| Crystal | Symmetry | Theory | Remark | net magnetization [μB/atom] |
|---|---|---|---|---|
| AcCsCl4 | P4/mmm, No. 123 | PBE | - | 0.00 |
| In2Au4Y3 | Amm2, No. 38 | r2SCAN | - | 0.00 |
| K4RbCl5 | Pmmm, No. 47 | r²SCAN+rVV10 | - | 0.00 |
| CrOF | P3m1, No. 156 | r²SCAN+rVV10 | the magnetic order is undecided | 1.00 |
| Fe2CrGe2Sb | Amm2, No. 38 | r2SCAN | - | 1.08 |
| SnAsSe3 | R3m, No. 160 | r²SCAN+rVV10 | - | 0.00 |
| ZnMg2N2 | Pnnm, No. 58 | HSE06 | - | 0.00 |
| TiGd4O4Se4 | C2/m, No. 12 | PBE | - | 0.00 |
| Tl2KCs2F5 | P42/m, No. 84 | r2SCAN | - | 0.00 |
| Co5F14 | P-1 | r²SCAN+U | - | 0.16 |
| MnGeP2 | I-42d | r²SCAN+rVV10 | - | 0.00 |
| orthorhombic CaCl2 | Pnnm, No. 58 | r2SCAN | - | 0.00 |
| Ca2La6O9 | P-3m1 | r2SCAN | - | 0.00 |
| NiCu2ZnSb2 | R3m | r2SCAN | - | 0.00 |
| P2S8 | C2/c, No. 15 | r²SCAN+D4 | - | 0.00 |
| Rb4C13N2 | P2/m, No. 10 | r²SCAN+rVV10 | - | 0.00 |